With transition-state theory on CCSD(T)//PBE0-D3(BJ), we obtain for the gas-phase reaction PbH2 → Pb + H2 (remark: not checked against measurements; the products need a change of spin) a log10 of the high-pressure rate constant in s⁻¹ (200 °C) of 2.9, a log10 of the high-pressure rate constant in s⁻¹ (300 °C) of 4.7 and a log10 of the high-pressure rate constant in s⁻¹ (400 °C) of 6.0.

Calculations on an O atom (bonded to 1 In, 1 Ga and 1 Zn at 1.80 to 2.17 Å) in a-InGaZnO (In:Ga:Zn = 2:1:1) (quenched, defect-free, sample ID 3) with HSE06 on r²SCAN geometries (remark: such values missed their lab check; a learned potential made the glass) yield a quadrupole coupling C_Q of ¹⁷O of 4.01 MHz.

With r²SCAN, we obtain for interstitial O in WC [P-6m2] (most stable site, O next to 3 W and 6 C, O taken from H2O with release of H2) (remark: not checked against measurements) a solution energy (without zero-point energy) of 4.51 eV and a solution energy (with zero-point energy) of 4.35 eV.

With PBEsol ΔSCF on r²SCAN+rVV10 geometries, we obtain for a surface Ru atom (bonded to 6 Al and 4 Ru, and to Zr of the adsorbate; 0.2 Å below the adsorbate-free surface's top heavy atom) beside intact adsorbed ZrCl4 on clean RuAl(110) slab (at a coverage of 1.00/nm²) (remark: its lab check passed, but had no case like this; its calibration, in a metal, may not carry over) a core-level Ru 3d5/2 binding energy (from the Fermi level, calibrated to one measured line) of 278.93 eV.

With HSE06 on r²SCAN+rVV10 geometries, we obtain for a free-standing (111) film of 3 cation layers cut from non-polar orthorhombic (Pbcn) Hf0.5Zr0.5O2 (indexed on a 4.9 × 5.7 × 5.2 Å cell, Hf and Zr in alternate planes, bare) (remark: not checked against measurements; it may have no barrier to the lower form; only metastable; the k-mesh can miss a band edge) an electron affinity (from the bulk band edge, face with the higher vacuum level) of 2.23 eV and an electron affinity (from the bulk band edge, face with the lower vacuum level) of 2.13 eV.

Calculations on substitutional Cl on the O site in amorphous In-Zn-O (In:Zn = 1:2) (O site originally coordinated by three Zn at 1.92, 1.99 and 2.08 Å and one In at 2.10 Å) with r²SCAN (remark: a learned potential made the glass; not checked against measurements; one site in one model) yield a reaction energy of filling the O vacancy (negative if favourable) (from ½Cl2, charge 0 when empty and +1 when filled, Fermi level at the conduction band minimum) of -1.82 eV and a reaction energy of filling the O vacancy (negative if favourable) (from ½Cl2, charge +2 when empty and +1 when filled, Fermi level at the conduction band minimum) of -1.05 eV.

Calculations on interstitial O in bixbyite In2O3 [Ia-3] (charge -1, spin 1/2, about C1 symmetry, nucleus: In with 7 O at 2.14 to 2.38 Å, 2.38 Å from the atom with the most spin) with HSE (remark: this charge is never the stable one; the isotropic part lacks core polarization) yield a principal ¹¹⁵In hyperfine value (smallest in size) of -148 MHz, a principal ¹¹⁵In hyperfine value (middle in size) of -161 MHz and a principal ¹¹⁵In hyperfine value (largest in size) of -162 MHz.

Calculations on iPrOH adsorbed on bare NiAl(110) (coverage 1.08 per nm², intact) with rev-vdW-DF2 (remark: the same calculation in r2SCAN+rVV10 missed its lab check) yield an adsorption energy (negative if bound) of -0.84 eV.